Computed values

an As dangling bond (backed by two Ga) with added NH2 near the interface of Al2O3 on As-terminated GaAs(001), 0.7 Å into the GaAs from interface 1, the upper As-terminated (001) face of GaAs against Al2O3 by DFT-HSE06 (remark: one site in one model; the site was built around H, so may be tight; a lower structure may be missing; the passivant also bonds to other atoms; a nearby site is lower; a lower state of another sort isn't counted; not checked against measurements) => binding energy (positive if bound) relative to a free NH2 radical, charge 0 before and after 2.71 eV, binding energy (bound if positive) w.r.t. the free NH2 radical, p-type limit with E_F at the VBM of GaAs 1.65 eV, E_bind (gas-phase NH2 radical reference, >0 = bound), E_F at midgap of GaAs 2.27 eV, energy released on binding a free NH2 radical, E_F at the CBM of GaAs 2.12 eV